Formula & Space group & Functional & Remark & Result \\
\hline
C$_{20}$H$_{16}$N$_2$O$_8$ & P$\bar{1}$, No. 2 & r2SCAN+rVV10 & - & bulk modulus divided by modulus of rigidity 2.30; longitudinal wave velocity 3.78 km s⁻¹; shear-wave speed c$_s$ 1.98 km s⁻¹; average sound velocity 2.22 km s⁻¹; characteristic Debye temperature Θ 313 K; minimum phonon thermal conductivity 0.97 W m-1 K-1 \\
ScTiIn & Cmcm, No. 63 & r²SCAN & metallic, and in good metals electrons carry most of the heat & bulk modulus divided by modulus of rigidity 1.92; longitudinal wave velocity 4.99 km s⁻¹; shear-wave speed c$_s$ 2.76 km s⁻¹; average sound velocity 3.08 km s⁻¹; characteristic Debye temperature Θ 333 K; minimum phonon thermal conductivity 0.77 W m-1 K-1 \\
Rb$_2$HfI$_4$Br$_2$ & I4/mmm, No. 139 & r2SCAN+rVV10 & - & mean Bader atomic volume of rubidium 30.8 Å3; mean Bader atomic volume of hafnium 13.3 Å3; mean Bader atomic volume of iodine 49.1 Å3; mean Bader atomic volume of bromine 39.2 Å3 \\
CuAuGa4 & P4/mmm & r²SCAN & - & ⟨q$_{Bader}$⟩(Cu) -0.52 e; ⟨q$_{Bader}$⟩(Au) -1.08 e; ⟨q$_{Bader}$⟩(Ga) 0.40 e \\
La$_3$Ge$_6$N$_{11}$ & P4bm, No. 100 & r²SCAN & - & germanium 4p occupation number per atom 1.2; normalized first moment of the occupied Ge 4p projected density of states about the VBM -4.08 eV; nitrogen 2p occupation number per atom 4.3; normalized first moment of the occupied N 2p projected density of states about the VBM -2.37 eV \\
V$_5$Ru$_4$Pt & P4/mmm, No. 123 & r²SCAN & - & vanadium 3d occupation number per atom 3.8; E$_F$-referenced center of mass of the occupied V 3d partial DOS -2.54 eV; ruthenium 4d occupation number per atom 7.3; E$_F$-referenced center of mass of the occupied Ru 4d partial DOS -3.49 eV; platinum 5d occupation number per atom 8.9; E$_F$-referenced center of mass of the occupied Pt 5d partial DOS -4.06 eV \\
C$_{30}$H$_{34}$P$_2$S$_2$ & P1, No. 1 & r2SCAN+rVV10 & - & ΔE$_{hull}$ 122 meV atom⁻¹; crystal binding energy relative to isolated atoms 4.81 eV atom⁻¹; theoretical density 1.30 g cm⁻³ \\
YMgAl$_4$ & P$\bar{3}$m1, No. 164 & r²SCAN & - & mean Bader atomic volume of yttrium 17.0 Å3; mean Bader atomic volume of magnesium 7.2 Å3; mean Bader atomic volume of aluminum 22.8 Å3 \\